First-principles data

A 2D form of GeBiSbS₄ was studied in SCAN+rVV10 (remark: doubtful), where its ionization energy equals 6.24 eV.
Within r2SCAN+rVV10, Hf₆MoSi in Pm3̄ (remark: doubtful: it includes the strain energy of another functional's geometry) is found to have an energy of formation of -0.03 eV/atom.
Au₇AgCoSn₃ in Imm2 was studied in r²SCAN, where its density equals 14.24 g/cm³, its mean distance to the nearest neighbour equals 2.903 Å, its lattice constant a equals 4.223 Å, its lattice constant b equals 4.281 Å, its lattice constant c equals 24.53 Å and its mean distance from the Co site to its 12 nearest neighbours equals 2.919 Å.
Within r²SCAN, TiFe2Si3 in Cmmm is found to have a bulk modulus of 169 GPa.